formula  space group  case  theory  remark  surface energy [J/m²]  measured
monoclinic MgPt₂Al(001) slab  P2₁  5.0-Å-thick slab  r2SCAN  -  1.31  -
WC-type niobium mononitride(112̄0) slab  P6̄m2  10.3-Å-thick slab  PET-OMAD-S (machine-learned potential)  -  2.81  -
monoclinic GeSiN₂O(001) slab  P2₁  4.8-Å-thick slab  revPBE  doubtful: it includes the strain energy of another functional's geometry  1.35  -
baddeleyite-type titania(100) slab  -  9.4-Å-thick slab  r2SCAN  -  1.31  TiO2 (rutile, P42/mnm): mean surface energy 2.2 J/m² (surface enthalpy)
tetragonal OsO₂ (osmium dioxide)  P4₂/mnm  (001)-oriented surface, 9.6-Å-thick slab  MACE-MPA-0 (machine-learned potential)  -  1.96  -
hexagonal PbCdSSe(101̄0) slab  P6₃mc  10.7-Å-thick slab  r2SCAN  -  0.21  -
cubic AlSb (aluminum antimonide)  F4̄3m  (110)-oriented surface, 13.2-Å-thick slab  r2SCAN  -  0.66  -
rhombohedral CdZnTe₂(112̄0) slab  R3m  8.9-Å-thick slab  PBEsol  -  0.26  -
Cs2SnI6  Fm-3m  (111) surface, 7.0 Å film  PET-MAD-S 1.6 (machine-learned potential)  -  0.07  -
rhombohedral Zn₂SSe(112̄0) slab  R3m  3.9-Å-thick slab  PET-OMAD-S (machine-learned potential)  -  0.35  -
fcc titanium(110) slab  -  5.7-Å-thick slab  PBE  doubtful: it includes the strain energy of another functional's geometry  1.90  Ti (phase not stated): mean surface energy 1.7 J/m² (high temperature, printed temperature unit doubtful)
AgAlO2  P63/mmc  (11-20) surface, 7.2 Å film  PW91  doubtful: it includes the strain energy of another functional's geometry  1.16  -
Cr2Tl  I4/mmm  (100) surface, 7.6 Å film  SevenNet-l3i5 (machine-learned potential)  -  1.54  -
CrB-type ZrNi(010) slab  -  19.7-Å-thick slab  MACE-MPA-0 (machine-learned potential)  -  1.45  -
hcp zinc(101̄0) slab  P6₃/mmc  6.8-Å-thick slab  RPBE  doubtful: it includes the strain energy of another functional's geometry  0.41  Zn (P63/mmc): mean surface energy 0.83 J/m² (solid at melting point)
tetragonal CaMoO₄ (calcium molybdate)  I4₁/a  (001)-oriented surface, 5.5-Å-thick slab  LDA  -  0.62  -
hexagonal TaSiC₂(112̄0) slab  P6₃mc  4.8-Å-thick slab  PBE  -  1.80  -
Pt2Mo-type VNi₂(001) slab  Immm  18.8-Å-thick slab  revPBE  doubtful: it includes the strain energy of another functional's geometry  2.47  -
rutile vanadium dioxide(100) slab  -  4.5-Å-thick slab  PBEsol  -  0.84  -
B2 TiRu(110) slab  -  10.9-Å-thick slab  PBEsol  doubtful: it includes the strain energy of another functional's geometry  2.86  -
orthorhombic Pb₂SnSeTe₂(100) slab  Imm2  8.9-Å-thick slab  PBE  doubtful: it includes the strain energy of another functional's geometry  0.21  -
rhombohedral LuOF (lutetium oxyfluoride)  R3̄m  (0001)-oriented surface, 12.4-Å-thick slab  r2SCAN  -  1.20  -
trigonal Zr₂TiN₃(101̄0) slab  P3̄m1  5.5-Å-thick slab  PET-MAD-S 1.6 (machine-learned potential)  -  2.65  -
delta-Al₃Ni₂(0001) slab  P3̄m1  9.7-Å-thick slab  PBEsol  -  1.84  -